Simulation summary

## orthorhombic Sr3SiH2 (Cmcm, #63)
r2SCAN+rVV10 results
hole mass (along a): 0.58 m_e
hole mass (along b): 2.1 m_e
hole mass (along c): 3.9 m_e

## trigonal RbHo(SeO4)2 (P-3, #147)
r²SCAN results
hole mass (in the ab plane): 9.2 m_e
hole mass (along c): 13 m_e

## monoclinic AgFe2Cl8 (C2/m, #12)
r2SCAN+U+rVV10 results
hole mass (along b): 2.9 m_e

## monoclinic Cs2HgOsF6 (C2/m, #12)
r²SCAN results
hole mass (along b): 20 m_e

## monoclinic Bi2AlS4Br (C2/m, #12)
r2SCAN+rVV10 results
hole mass (at 16° from the normal to the bc plane): 0.55 m_e
hole mass (along b): 0.62 m_e
hole mass (at 16° from c): 3.4 m_e

## ZnV2Te2O10 (P-1)
r²SCAN results
hole mass (at 22° from b): 0.70 m_e
hole mass (at 17° from c): 3.0 m_e
hole mass (at 6° from the normal to the bc plane): 7.7 m_e

## RbBa4P3O (I4/mcm)
r2SCAN+rVV10 results
hole mass (in the ab plane): 0.60 m_e
hole mass (along c): 1.9 m_e

## monoclinic Ba2CoN2 (C2/m, #12)
r²SCAN results
hole mass (along b): 1.1 m_e
hole mass (at 8° from the normal to the ab plane): 2.0 m_e
hole mass (at 8° from a): 38 m_e